Calculated properties

compound	space group	system	method	remark	result
MgSnAs2	R3m	(11-20) surface, 8.6 Å film	PBEsol	-	specific surface energy 0.53 J/m²
TiTaSiGe	Pmn2_1	(100) surface, 7.0 Å film	PBE	-	mean density of states in a window of roughly ±0.2 eV centred on E_F 0.787 states/eV per atom
SnSi2	P-3m1	(11-20) surface, 6.2 Å film, hydrogen-capped	PBE	-	ionization energy 4.86 eV
Al2Ga2PAs2Sb	Cm	-	rev-vdW-DF2	doubtful: it includes the strain energy of another functional's geometry	ΔE_mix vs. Cm Ga4PAs2Sb and Cm Al4PAs2Sb 12.22 meV atom⁻¹